| Crystal | System | Method | Result |
|---|---|---|---|
| gaseous Bi(NH2) | name: amidobismuth | ωB97M-V//ωB97X-D3(BJ) | weight of Bi-centered 6p orbitals in the vertical-ionization hole orbital 83 %; weight of N-centered 2p orbitals in the vertical-ionization hole orbital 15 %; root-mean-square radius of the orbital emptied on vertical ionisation 1.8 Å |
| gaseous BiBr | name: bismuth monobromide | ωB97M-V//ωB97X-D3(BJ) | weight of Bi-centered 6p orbitals in the vertical-ionization hole orbital 86 %; weight of Br-centered 4p orbitals in the vertical-ionization hole orbital 12 %; root-mean-square radius of the orbital emptied on vertical ionisation 1.9 Å |
| gaseous Bi(SH) | name: (sulfanyl)bismuth | ωB97M-V//ωB97X-D3(BJ) | weight of Bi-centered 6p orbitals in the vertical-ionization hole orbital 80 %; weight of S-centered 3p orbitals in the vertical-ionization hole orbital 19 %; root-mean-square radius of the orbital emptied on vertical ionisation 1.9 Å |
| gaseous Bi(vinyl)2 | name: divinylbismuth | ωB97M-V//ωB97X-D3(BJ) | weight of Bi-centered 6p orbitals in the vertical-ionization hole orbital 82 %; weight of C-centered 2p orbitals in the vertical-ionization hole orbital 18 %; root-mean-square radius of the orbital emptied on vertical ionisation 2.1 Å |
| gaseous BiCl | name: bismuth monochloride | ωB97M-V//ωB97X-D3(BJ) | weight of Bi-centered 6p orbitals in the vertical-ionization hole orbital 88 %; weight of Cl-centered 3p orbitals in the vertical-ionization hole orbital 10 %; root-mean-square radius of the orbital emptied on vertical ionisation 1.8 Å |